an isolated slab with 5 metal-atom layers built from bulk ferroelectric Pca21 ZrO2 in the (111) orientation (polar axis c, with 1 × (3 O replaced by 2 N) on each face per 46 Å² cell) was studied in r2SCAN+rVV10 (remark: not checked against measurements; it may have no barrier to the lower form; only metastable), where its mean Bader charge of the cations in cation layer 1 from the face the polarization points toward equals 2.56 e, its mean Bader charge of the cations in cation layer 2 from the face the polarization points toward equals 2.66 e, its mean Bader charge of the cations in cation layer 3 from the face the polarization points toward equals 2.68 e, its mean Bader charge of the cations in cation layer 4 from the face the polarization points toward equals 2.65 e and its mean Bader charge of the cations in cation layer 5 from the face the polarization points toward equals 2.57 e.

a vacuum-separated HfO2 (001) slab containing 6 cation planes and constructed from the antipolar orthorhombic structure (space group Pbca) (indexed on a 10.0 × 5.2 × 5.0 Å cell, with 2 × (O replaced by 2 F) on each face per 52 Å² cell) was studied in r2SCAN+rVV10 (remark: not checked against measurements), where its cation Bader charge averaged over cation layer 1 on both sides (layer 1 = outermost) equals 2.66 e, its cation Bader charge averaged over cation layer 2 on both sides (layer 1 = outermost) equals 2.66 e and its cation Bader charge averaged over cation layer 3 on both sides (layer 1 = outermost) equals 2.66 e.